Q: What does RPBE give for one adsorbed Ni atom at an A-type step (square, {100}-like step face) on Ni(111)?
A: The shortest distance to an Ni atom at the bottom of the step is 2.36 Å, the Bader atomic charge at the step foot is 0.03 e and the magnitude of the Hirshfeld-partitioned spin moment at the step foot is 0.86 μB.